K2HfReO6 (Fm-3m), (100) surface by r²SCAN+rVV10 -> work function φ 2.1 eV
BaCaSn6 (P4/mmm), (112) surface by DFT-r2SCAN -> work function φ 3.4 eV
Zr$_3$S$_2$ (P6$_3$/mmc, No. 194), (10-10) surface plane by DFT-r2SCAN -> work function φ 4.3 eV
Y$_2$ZrB$_6$ (P6/mmm, No. 191), (10-13) surface plane by DFT-r2SCAN -> work function φ 3.4 eV
BaAg9 (P-31m), (11-22) surface by DFT-r2SCAN -> work function φ 3.6 eV
CoNiPt (Cmcm, No. 63), (130) surface plane by DFT-r2SCAN -> work function φ 4.6 eV
Hf2Ni (I4/mcm), (211) surface, no spin by DFT-r2SCAN -> work function φ 4.1 eV
Tm$_3$S$_4$ (C2/m, No. 12), (31-1) surface plane by r²SCAN+rVV10 -> work function φ 3.0 eV
WPt (Pmma, No. 51), (001) surface plane by DFT-r2SCAN -> work function φ 5.2 eV
MoRuGe (F-43m, No. 216), (110) surface plane by r²SCAN+rVV10 -> work function φ 4.5 eV
BaMgBi$_2$ (I4/mmm, No. 139), (118) surface plane by r²SCAN+rVV10 -> work function φ 3.4 eV
HfZrCu (C2/m, No. 12), (31-1) surface plane by DFT-r2SCAN -> work function φ 3.6 eV
NbRhGe (P-62m, No. 189), (10-11) surface plane by r²SCAN+rVV10 -> work function φ 4.3 eV
Li$_2$Hg (P6$_2$22, No. 180), (11-21) surface plane by DFT-r2SCAN -> work function φ 3.5 eV
CaMnB$_4$ (P4/mmm, No. 123), (100) surface plane by DFT-r2SCAN -> work function φ 1.9 eV
CsNdCuTe$_3$ (Cmcm, No. 63), (152) surface plane by r²SCAN+rVV10 -> work function φ 4.2 eV
TiV$_2$W (Fm-3m, No. 225), (210) surface plane by DFT-r2SCAN -> work function φ 3.8 eV
Ni$_2$RhIr$_2$ (Cmcm, No. 63), (510) surface plane by DFT-r2SCAN -> work function φ 5.1 eV
Ta2W3Si10 (I4/mmm), (103) surface by r²SCAN+rVV10 -> work function φ 5.0 eV
Na$_4$Pd$_2$O (P4/nmm, No. 129), (101) surface plane by DFT-r2SCAN -> work function φ 2.5 eV